{"formula": "GaNi5Mg2B2", "sg": "P4/mbm", "xc": "r²SCAN", "V_zz(Mg) [×10²¹ V/m²]": 0.60, "EFG asymmetry parameter η at the Mg site": 0.34, "abs(C_Q) for Mg [MHz]": 2.90, "max. NQR freq. (Mg) [MHz]": 0.850, "V_zz(Ga) [×10²¹ V/m²]": 2.97, "EFG asymmetry parameter η at the Ga site": 0.00}
{"formula": "Ga2AgNi2", "sg": "P4/mbm", "xc": "r²SCAN", "V_zz(Ni) [×10²¹ V/m²]": -2.04, "EFG asymmetry parameter η at the Ni site": 0.90, "abs(C_Q) for Ni [MHz]": 7.97, "max. NQR freq. (Ni) [MHz]": 4.50, "V_zz(Ag) [×10²¹ V/m²]": 0.99, "EFG asymmetry parameter η at the Ag site": 0.00}
{"formula": "Bi2SnIn7", "sg": "P-1", "xc": "r2SCAN+rVV10", "V_zz(Sn) [×10²¹ V/m²]": -6.46, "EFG asymmetry parameter η at the Sn site": 0.74, "V_zz(Bi) [×10²¹ V/m²]": -24.3, "EFG asymmetry parameter η at the Bi site": 0.58, "abs(C_Q) for Bi [MHz]": 247, "max. NQR freq. (Bi) [MHz]": 40.1}
{"formula": "AlPt4Mg2Y", "sg": "R-3m", "xc": "r²SCAN", "V_zz(Y) [×10²¹ V/m²]": -1.36, "EFG asymmetry parameter η at the Y site": 0.00, "V_zz(Mg) [×10²¹ V/m²]": 1.31, "EFG asymmetry parameter η at the Mg site": 0.00, "abs(C_Q) for Mg [MHz]": 6.32, "max. NQR freq. (Mg) [MHz]": 1.90}
{"formula": "TiNiTeO6", "sg": "P-31c", "xc": "r2SCAN+U", "V_zz(Ni) [×10²¹ V/m²]": -0.37, "EFG asymmetry parameter η at the Ni site": 0.00, "abs(C_Q) for Ni [MHz]": 1.46, "max. NQR freq. (Ni) [MHz]": 0.732, "V_zz(Ti) [×10²¹ V/m²]": 3.11, "EFG asymmetry parameter η at the Ti site": 0.00}
{"formula": "In3Rh4Nb", "sg": "I4/mmm", "xc": "r²SCAN", "V_zz(Nb) [×10²¹ V/m²]": 0.31, "EFG asymmetry parameter η at the Nb site": 0.00, "abs(C_Q) for Nb [MHz]": 2.40, "max. NQR freq. (Nb) [MHz]": 0.400, "V_zz(Rh) [×10²¹ V/m²]": -0.56, "EFG asymmetry parameter η at the Rh site": 0.78}
{"formula": "InMg2Y2", "sg": "R-3m", "xc": "r²SCAN", "V_zz(Y) [×10²¹ V/m²]": -3.52, "EFG asymmetry parameter η at the Y site": 0.00, "V_zz(Mg) [×10²¹ V/m²]": 0.76, "EFG asymmetry parameter η at the Mg site": 0.00, "abs(C_Q) for Mg [MHz]": 3.65, "max. NQR freq. (Mg) [MHz]": 1.09}
{"formula": "PtFeO4", "sg": "I4_1md", "xc": "r2SCAN+U", "V_zz(Fe) [×10²¹ V/m²]": 5.20, "EFG asymmetry parameter η at the Fe site": 0.79}